{"compound": "HfSiGe2O8", "space_group": "P-1", "system": "P-1-type order, 50% pairs of dissimilar atoms", "method": "hybrid DFT (HSE06)", "energy relative to the C2/m ordering with 67% unlike pairs [meV atom⁻¹]": 18.82}
{"compound": "Fr3CuAg2Bi2", "space_group": "C2/m", "system": "C2/m-type order, 33% pairs of dissimilar atoms", "method": "DFT (r2SCAN)", "remark": "doubtful: it includes the strain energy of another functional's geometry", "energy relative to the C2/m ordering with 67% unlike pairs [meV atom⁻¹]": -0.052}
{"compound": "Sr6AsP2At3", "space_group": "C2/c", "method": "LAK", "remark": "doubtful: it includes the strain energy of another functional's geometry", "energy relative to the C2/m ordering with 67% unlike pairs [meV atom⁻¹]": 0.003}
{"compound": "In3TiSn2O6", "space_group": "C2/c", "method": "BEEF-vdW", "remark": "doubtful: it includes the strain energy of another functional's geometry", "energy relative to the C2/m ordering with 67% unlike pairs [meV atom⁻¹]": -19.23}
{"compound": "HfZn3AlGa2", "space_group": "C2/m", "system": "C2/m order with 33% unlike pairs", "method": "vdW-DF", "remark": "doubtful: it includes the strain energy of another functional's geometry", "energy relative to the C2/m ordering with 67% unlike pairs [meV atom⁻¹]": 0.311}
{"compound": "Mn2Ag2AsS6", "space_group": "C2/c", "method": "MACE-MPA-0 (machine-learned potential)", "remark": "doubtful: the cells may differ in a second way, such as a distortion that only some of them made, so their differences needn't come from the stated change", "energy relative to the C2/m ordering with 67% unlike pairs [meV atom⁻¹]": 7.071}
{"compound": "HfSnPt2S8", "space_group": "C2/c", "method": "DFT (PBEsol)", "energy relative to the C2/m ordering with 67% unlike pairs [meV atom⁻¹]": -9.189}
{"compound": "CsAgAu2Se2", "space_group": "P-1", "method": "SevenNet-l3i5 (machine-learned potential)", "energy relative to the C2/m ordering with 67% unlike pairs [meV atom⁻¹]": -0.001}